Simulation summary

When layered hexagonal phase of AlN with an yttrium cation fraction of 41.7%, constrained to stay flat (fully relaxed, single Al28Y20N48 SQS) is calculated with r2SCAN (remark: not checked against measurements), the lattice parameter a is 3.594 Å and the unit-cell parameter c is 4.639 Å.

When Sn_Co in cobalt disilicide (CoSi2) (space group No. 225) is calculated with optB86b-vdW on r²SCAN geometries (remark: not checked against measurements), the solution energy of Sn relative to bulk Sn and bulk Co is 3.99 eV.

We ran r²SCAN+rVV10 on the band of the O-H stretch of hydrogen-bonded OH bonded to two Al (2 modes per cell) at the reacting site before the step O-H* + HfI4 → O-HfI3* + HI on hydroxyl-covered (0001) face of alpha-Al2O3 with 15.3 bridged OH groups/nm² (1.4 nm² surface cell) and found that its mean length of the bonds involved in the stretch is 0.973 Å, its Cartesian spring constant between the bonded atoms along the internuclear axis is 43.7 eV/Å² and its d_HB(H···O) is 2.08 Å.

We ran r²SCAN ΔSCF on an In atom (neighbours O at 2.07, 2.07, 2.12, 2.13 and 2.37 Å; nearest metal Ga at 3.06 Å) in amorphous InGaO_x (In/Ga = 1/5) (pristine, quenched model 1) (remark: not checked against measurements; a learned potential made the glass) and found that its In 3d core-level binding energy shift relative to the In average in the defect-free film is 0.29 eV.

When CH2C(O)CHC(O)O(a) → CH2C(O)CHCO(a) + O(a) on the Cu(111) facet is calculated with RPBE//rev-vdW-DF2, the activation barrier relative to the adsorbed reactant is 0.91 eV.

We ran HISS on S_O in IGZO (InGaZnO4) (space group No. 10) (cation-ordered model, O sublattice site surrounded by 2 Ga + 2 Zn at 2.03 Å on average, spin moment 0 μB at charge +2 and 1 μB at charge +1, higher-energy local minimum at charge +2) (remark: one charge is never the lowest (negative U); a lower electronic state was found; such values missed their lab check) and found that its structural relaxation energy of the q = +2 state from the atomic positions of the q = +1 state is 2.33 eV.

When silver antimony telluride (AgSbTe2) (space group No. 123) (r2SCAN-relaxed structure) is calculated with PBEsol (remark: without dispersion, so weakly bound layers or chains may lie too far apart; the lattice has imaginary phonons at 295 K in one or more functionals), the ρ₀λ product along a (constant mean free path approximation) is 15.9 ×10⁻¹⁶ Ω m², the resistivity–mean free path product for transport along c, constant-λ approximation is 18.3 ×10⁻¹⁶ Ω m² and the ρλ (constant λ, from direction-averaged σ) is 16.6 ×10⁻¹⁶ Ω m².

We ran PBEsol on r²SCAN geometries on interstitial Na in amorphous Zn2SiO4 (charge: +1, configurational average over supercells) (remark: not checked against measurements; a learned potential made the glass; may be too low, as a lower state was found) and found that its barrier for 10 Å migration out of its deepest site is 1.82 eV.